Simulation summary

Compound	System	Functional	Result
Si2N2O	N recoil, 200-atom sinoite supercell with a > b > c at 0 K, struck atom 3-fold coordinated by Si, momentum directed away from a bond partner and tilted approx. 3° from that bond, at 60° to the direction of a bonded atom and 14° to the c axis, initial line of flight passing 1.1 Å from the N atom 2.5 Å ahead	r2SCAN molecular dynamics	highest kinetic energy reached by any atom except the primary knock-on atom after a recoil of 11.9 eV 1.5 eV; highest kinetic energy reached by any atom except the primary knock-on atom after a recoil of 14.3 eV 1.2 eV; highest kinetic energy reached by any atom except the primary knock-on atom after a recoil of 15.7 eV 1.2 eV; highest kinetic energy reached by any atom except the primary knock-on atom after a recoil of 17.2 eV 2.0 eV
HfO2	Hf recoil, baddeleyite structure, monoclinic, a < b < c, β = 99°, O coordination 7, 192 atoms at 0 K, recoil vector about 3° from [010], angle to nearest bond 38°, passing the O atom 1.6 Å ahead at a distance of 1.3 Å	r2SCAN molecular dynamics	highest kinetic energy reached by any atom except the primary knock-on atom after a recoil of 11.9 eV 0.7 eV; highest kinetic energy reached by any atom except the primary knock-on atom after a recoil of 14.3 eV 0.7 eV; highest kinetic energy reached by any atom except the primary knock-on atom after a recoil of 17.2 eV 0.7 eV; highest kinetic energy reached by any atom except the primary knock-on atom after a recoil of 20.6 eV 1.0 eV; highest kinetic energy reached by any atom except the primary knock-on atom after a recoil of 24.8 eV 1.4 eV; highest kinetic energy reached by any atom except the primary knock-on atom after a recoil of 29.7 eV 2.1 eV